Computed values

According to r2SCAN, K6PuO6 (space group No. 148) has a sizes of spin moments (with spin-orbit coupling, Pu) of 0.00 μB and a net spin moment (with spin-orbit coupling) of 0.00 μB per formula unit. According to r2SCAN+rVV10, NaLa6OsI12 (space group R-3) has a field gradient Vzz (La) of 1.68 ×10²¹ V/m² and a field gradient's asymmetry (La) of 0.53.